First-principles data

HISS run on V_O near the interface of m-HfO2 (001) over amorphous SiO2, 6.0 Å into the amorphous SiO2 from interface 1, total charge 0, reaction: Si-Si + NH3 → Si-NH2 + H-Si (remark: one path at one site in one model; not checked against measurements) finished: ETS − EIS = 2.11 eV, barrier height for the reverse reaction = 2.44 eV, total-energy change from initial to final state = -0.33 eV
DFT-HSE06 run on O vacancy near the interface of HfO2/SiO2 on the Si(110) substrate, 0.9 Å into the amorphous HfO2 from interface 2, the first interface of SiO2 with HfO2, total charge +1, reaction: H in the O vacancy → the vacancy + H on a nearby anion (remark: one path at one site in one model; not checked against measurements) finished: ETS − EIS = 3.13 eV
r2SCAN+rVV10 run on Ga DB backed by three N atoms near the interface of SiO2 with the polar faces of GaN, 0.7 Å into the GaN from interface 1, the Ga face, (0001), of GaN against SiO2, total charge 0, reaction: among the atoms of Ga-Cl + H2O, a step that breaks Ga-O, Ga-O and Ga-Cl and forms Ga-Cl, Ga-O and Ga-O (remark: one path at one site in one model; a more direct path may be much lower; not checked against measurements) finished: ETS − EIS = 1.33 eV, barrier height for the reverse reaction = 1.69 eV
HISS run on Ge dangling bond back-bonded to three Ge atoms near the Al2O3/Ge(001) interface, 0.7 Å into the Ge from interface 1, the upper (001) face of Ge against Al2O3, total charge 0, reaction: Ge-H + H2O → Ge-OH + H2 (remark: one path at one site in one model; an end point may not be fully relaxed; more than one step, with one saddle converged; the path dips below its start; not checked against measurements) finished: ETS − EIS = 1.33 eV
HISS run on oxygen vacancy (V_O) in the vicinity of the β-Ga2O3(-201)/amorphous Al2O3 interface, 6.0 Å into the β-Ga2O3 from interface 1, total charge +2, reaction: H in the O vacancy + H on a nearby anion → the vacancy + H2 (remark: one path at one site in one model; not checked against measurements) finished: ETS − EIS = 1.27 eV, barrier height for the reverse reaction = 0.64 eV, total-energy change from initial to final state = 0.63 eV
RPBE run on As_2O≡Ga• centre near the interface of Al2O3 on cation-terminated In0.5Ga0.5As(001), 0.5 Å into the In0.5Ga0.5As from interface 2, the lower cation-terminated (001) face of In0.5Ga0.5As against Al2O3, total charge 0, reaction: Ga-H → bare Ga + H on a nearby anion (remark: one path at one site in one model; not checked against measurements) finished: ETS − EIS = 0.88 eV
r2SCAN+rVV10 run on normal Ge–Ge bond in the vicinity of the Ge(001)-GeO2 interface (model no. 2), 0.0 Å into the Ge from interface 1, total charge 0, reaction: Ge-Ge + HF → Ge-F + H-Ge (remark: one path at one site in one model; may include a change elsewhere in the stack; not checked against measurements) finished: ETS − EIS = 1.83 eV
r2SCAN+rVV10 run on a Si dangling bond (backed by three C) near the interface of nitrided SiO2 on the polar faces of 4H-SiC, 0.7 Å into the 4H-SiC from interface 1, the Si face, (0001), of 4H-SiC against nitrided SiO2, total charge 0, reaction: Si-H + NH3 → Si-NH2 + H2 (remark: one path at one site in one model; an end point may not be fully relaxed; not checked against measurements) finished: ETS − EIS = 0.54 eV, barrier height for the reverse reaction = 0.19 eV, total-energy change from initial to final state = 0.35 eV
DFT-r2SCAN run on dangling bond on an N atom bonded to two Ga and one Al, near Si3N4/polar-Al0.25Ga0.75N interfaces, 1.0 Å into the Al0.25Ga0.75N from interface 2, the N face, (000-1), of Al0.25Ga0.75N against Si3N4, total charge 0, reaction: N-H → bare N + H on a nearby anion (remark: one path at one site in one model; the bonds that change differ from those named; not checked against measurements) finished: ETS − EIS = 0.67 eV, barrier height for the reverse reaction = 1.23 eV, total-energy change from initial to final state = -0.57 eV
DFT-HSE06 run on Si dangling-bond defect of the N_2O≡Si type near the interface of Si4O5N2 on Si(001), 1.9 Å into the amorphous Si4O5N2 from interface 1, total charge 0, reaction: Si-H + H2S → Si-SH + H2 (remark: one path at one site in one model; an end point may not be fully relaxed; not checked against measurements) finished: ETS − EIS = 2.30 eV
HISS run on O vacancy near the (0001)-oriented 4H-SiC/Al2O3 interface, 0.8 Å into the amorphous Al2O3 from interface 1, the Si face, (0001), of 4H-SiC against Al2O3, total charge +2, reaction: H in the O vacancy + H on a nearby anion → the vacancy + H2 (remark: one path at one site in one model; not checked against measurements) finished: ETS − EIS = 0.92 eV, barrier height for the reverse reaction = 0.47 eV, total-energy change from initial to final state = 0.45 eV
r2SCAN+rVV10 run on a regular Al-O bond near the interface of Al2SiO5 on GaN(0001), 1.4 Å into the amorphous Al2SiO5 from interface 1, the Ga face, (0001), of GaN against Al2SiO5, total charge 0, reaction: among the atoms of Al-O + HF, a step that breaks O-H, O-Al, O-Al, Al-F, Al-O and Al-F and forms O-H, Al-O, Al-F and Al-O (remark: one path at one site in one model; a more direct path may be much lower; an end point may not be fully relaxed; more than one step, with one saddle converged; not checked against measurements) finished: ETS − EIS = 1.01 eV